DFT results

Compound & Symmetry & Case & Method & Result & observed \\
\hline
Au2 Cu1(0001) surface & P$\bar{3}$m1 & 20.1 Å film & PBE & avg. NN distance r$_{NN}$ 2.692 angstrom; distance between the top and bottom atomic planes of the slab 17.62 angstrom; closest atom–atom distance 2.688 angstrom & - \\
anatase-type SnO$_2$(100) surface & - & 4.0 Å film & HSE06@PBE & computed band gap E$_g$ 3.57 eV & bulk SnO2 (rutile, P42/mnm): band gap 3.5 eV \\